Computed values

DFT-r2SCAN predicts that rock-salt AlN has a longitudinal speed of sound in a polycrystal of 12.07 km/s, a transverse speed of sound in a polycrystal of 7.670 km/s and an elastic Debye temperature of 1245 K. In the lab, AlN (P63mc) shows a longitudinal speed of sound of 10.45 km/s (ceramic, sintered, 4-6 um grains, 1-2% voids), a transverse speed of sound of 6280 m/s, or 6.28 km/s (ceramic) and a Debye temperature of 1150 K (298 K).
r2SCAN+rVV10 predicts that Sc2Ge3S3Te3 (R3m) has a density of states within about 0.4 eV of the Fermi level of 0.240 states/eV per atom.
DFT-HSE06 predicts that the neutral Se vacancy (VSe) (site 2 of 3) in Cd5Zn2S4Se3 (No. 160) (42-atom supercell) has a mean outward shift of the defect site's first shell of neighbours of -0.331 Å and a largest shift of a host atom of 0.554 Å.
MS2 predicts that Sr2FeRuO6 (No. 225) has a density of states within about 0.4 eV of the Fermi level of 0.267 states/eV per atom, a spin polarisation near the Fermi level of 47.06 %, a largest spin moment on one atom of 3.920 μB and an energy of mixing from SrFeO3 and SrRuO3 in the Pm-3m structure of -2.580 meV/atom.